antiperovskite Mg3NBi by AM05 → calculated smallest direct gap 0.848 eV